the reaction HN(CH3)2* → N(CH3)2* + H* on Si-terminated PtSi(011) (axes b < a < c) | r2SCAN+rVV10//rev-vdW-DF2 (remark: the same calculation in rev-vdW-DF2 missed its lab check) | activation barrier from the adsorbed reactant 0.97 eV | energy of the transition state relative to the gas-phase reactant -0.96 eV